Simulation summary

PBEsol gives the band of the umbrella of CH3 bonded to C (one mode per cell) at the reacting site after the step Hf-O-H* + ZnEt2 → Hf-O-ZnEt* + C2H6 (earlier: HfCl4 binds at O-H and loses Cl as HCl, then H2O replaces the grafted group's Cl with OH, releasing HCl (three times)) on OH-terminated α-cristobalite SiO2(101) with 4.9 single Si-OH groups per nm² (lateral cell size 1.6 nm²) (remark: such values missed their lab check in r2SCAN+rVV10; another conformer than in r2SCAN+rVV10; the product may have lower forms) an ω_harm of 1341 cm^-1.